Calculated properties

| crystal | space group | case | theory | result |
|---|---|---|---|---|
| C11b Cr₂Al | No. 139 | +0.8% biaxial strain in the (110) plane | HISS | lowest optical phonon at the zone centre (negative if imaginary) 267.5 cm⁻¹ |
| Co₄RuWSi₄ | No. 65 | - | mBEEF | energy of formation -0.1 eV/atom |